Simulation summary

TiNi5Pt5ZnAl8 (I-4m2) / DFT-r2SCAN / D_calc: 9.99 g/cc / cohesive energy of the solid: 5.13 eV/atom / electronic density of states at the Fermi level N(EF): 0.46 per eV per atom
Ca3Mn2O5 (R-3m) / DFT-HSE06 / total magnetic moment per atom: 0.00 μB per atom
LiBiW2O8 (P2/c), neutral O vacancy (V_O), O-rich growth conditions / DFT-r2SCAN / E_f: 4.70 eV
VS3 (P21/m) / r2SCAN+rVV10 / shear modulus: 25 GPa / Young's modulus E: 64 GPa
NiTeSe (Pmn2_1) / r2SCAN+D4 / compression modulus: 68 GPa
zircon-type TaBO4 / the study of doping limits (r2SCAN, against HSE06's band edges) / n-type doping limit (E_CBM − EF): -0.03 eV
Ni2SnSb (Pmma), (011) slab / DFT-r2SCAN (remark: on (011), next to Ni and Sn) / r2SCAN dissociative adsorption energy of H2 (adjacent fragments): -0.18 eV
CsTaF6 (R-3) / DFT-r2SCAN / self-trapping energy for holes: 2.11 eV / self-trapped hole level depth: 4.86 eV
TaNb2Pb (P4/nmm) / DFT-r2SCAN / mean atomic volume: 21.1 Å3/atom
TaMo7Ge4Si12 (I4/mmm), (103) slab / DFT-r2SCAN / specific surface energy: 2.16 J m-2
Ba2Sr3O(O2)4 (C2/m) / DFT-r2SCAN / mean atomic volume: 15.6 Å3/atom
ZnRuN2 (I-42d) / DFT-r2SCAN / D_calc: 6.81 g/cc / energy relative to competing phases: 261 meV atom⁻¹ / cohesive energy of the solid: 4.14 eV/atom / electronic density of states at the Fermi level N(EF): 0.25 per eV per atom